DFT results

## HfNbN2 in C2/m
PBE results
shortest distance from Hf to its first shell of neighbours: 2.242 Å
longest distance from Hf to its first shell of neighbours: 2.276 Å

## NaScHf2O6 in Pmm2
PBEsol results
remark: doubtful
shortest distance from Hf to its first shell of neighbours: 1.970 Å

## HfZr3N4 in C2/m
PBEsol results
shortest distance from Hf to its first shell of neighbours: 2.233 Å
longest distance from Hf to its first shell of neighbours: 2.268 Å

## Hf2ZrMoC4 in C2/m
PBE results
shortest distance from Hf to its first shell of neighbours: 2.285 Å
longest distance from Hf to its first shell of neighbours: 2.332 Å

## Hf3ZrS8 in C2/m
PBE+D3(BJ) results
shortest distance from Hf to its first shell of neighbours: 2.532 Å
longest distance from Hf to its first shell of neighbours: 2.538 Å

## Hf2P3I3 in Pm
PBE+D3(BJ) results
shortest distance from Hf to its first shell of neighbours: 2.519 Å
longest distance from Hf to its first shell of neighbours: 2.560 Å

## Hf2Ta3WC6 in Cm
PBE results
shortest distance from Hf to its first shell of neighbours: 2.253 Å
longest distance from Hf to its first shell of neighbours: 2.317 Å

## HfZr3O8 in C2/m
r2SCAN results
shortest distance from Hf to its first shell of neighbours: 2.179 Å
longest distance from Hf to its first shell of neighbours: 2.189 Å

## Hf6ZrN7 in C2/m
r2SCAN results
shortest distance from Hf to its first shell of neighbours: 2.226 Å
longest distance from Hf to its first shell of neighbours: 2.277 Å

## Hf2Ti3VN6 in Cm
PBEsol results
shortest distance from Hf to its first shell of neighbours: 2.097 Å
longest distance from Hf to its first shell of neighbours: 2.244 Å

## Hf2Ti3NbN6 in C2/m
r2SCAN results
shortest distance from Hf to its first shell of neighbours: 2.148 Å
longest distance from Hf to its first shell of neighbours: 2.244 Å

## Hf2VN3 in P2/m
PBEsol results
shortest distance from Hf to its first shell of neighbours: 2.112 Å
longest distance from Hf to its first shell of neighbours: 2.267 Å